* hydrogen-terminated silicon (110) with one Si-H bond per top-layer atom, etch step (*Si)(*SiH)2SiH + MeOH(g) → (*Si)(*SiH)2Si(OCH3) + H2(g) (MeOH replacing H), simulation cell of 1.25 nm²: transition-state theory on r2SCAN+rVV10 (remark: this method missed its lab check on barriers) log10 of the elementary-step rate per free surface site in s⁻¹ from the gas at p = 1 Torr and T = 25 °C -19.2, log10 of the elementary-step rate per free surface site in s⁻¹ from the gas at p = 1 Torr and T = 250 °C -10.2, log10 of the elementary-step rate per free surface site in s⁻¹ from the gas at p = 1 Torr and T = 600 °C -5.2, log10 of the elementary-step rate constant in s⁻¹ from the adsorbed state at T = 25 °C -12.4, log10 of the elementary-step rate constant in s⁻¹ from the adsorbed state at T = 250 °C -2.2